First-principles data

Q: What does r2SCAN give for In₃AlP₃Sb (space group Pm) (under uniaxial strain of -2.4% in the [100] direction)?
A: The lattice parameter a is 5.802 Å, the lattice constant b is 4.232 Å, the c is 8.530 Å, the volumetric mass density is 4.647 g/cm^3, the mean nearest-neighbor separation is 2.503 Å and the shortest center-to-vertex distance in the In coordination polyhedron is 2.549 Å.

Task: estimate the HSEsol+SOC result for AgSrO₂ (space group P4/mmm).
Answer: density of states within about 0.2 eV of the Fermi energy 0.127 states/eV per atom

Task: estimate the r2SCAN result for Cu₂CaSiTe₄ (space group I4̄2m).
Answer: lowest zone-centre optic mode frequency (negative when imaginary) 28.45 cm⁻¹, ε∞ (isotropic average) 8.529 and long-wavelength index of refraction (isotropic average) 2.920

Task: estimate the HSE06 result for GaGd₃O (space group P4̄m2) (constrained to the Gd₃AlO lattice).
Answer: total magnetic moment per atom 0.00 μ_B/atom

Task: estimate the HSE06 result for ScZnCoGa (space group F-43m) (remark: without LO-TO splitting).
Answer: highest optical phonon frequency at Γ 276 cm⁻¹

Task: estimate the CAM-B3LYP result for MgZrIrAl (space group F-43m).
Answer: mean atomic volume 16.4 Å³/atom

Task: estimate the HSE03 result for Ag₃Ti (space group P6₃/mmc) (+2% (0001) biaxial strain, out-of-plane dimension fixed).
Answer: theoretical bandgap 0.00 eV

Task: estimate the AM05 result for Zr2MnRh (space group P4/mmm).
Answer: density of states within about 0.4 eV of the Fermi energy 0.519 states/eV per atom

Task: estimate the MACE-MPA-0 (machine-learned potential) result for ZrPt3B (space group Pm-3m) (remark: doubtful: the cell is unstable against strain in DFT).
Answer: stiffness matrix element C11 270.1 GPa, stiffness matrix element C12 162.2 GPa and stiffness matrix element C44 -22.66 GPa

Task: estimate the PBEsol result for Cs2PdSe2 (space group Immm).
Answer: mean atomic volume 31.3 Å³/atom

Q: What does PET-OMat-S (machine-learned potential) give for AgNi₅ (space group P4/mmm) (constrained to the Pd₅Ag lattice) (remark: doubtful: a control may not isolate what it is meant to, or may not be quite as described; without LO-TO splitting)?
A: The highest optical phonon frequency at Γ is 193 cm⁻¹.

Task: estimate the HSE06 result for CsBeAs (space group C2/m).
Answer: theoretical bandgap 2.20 eV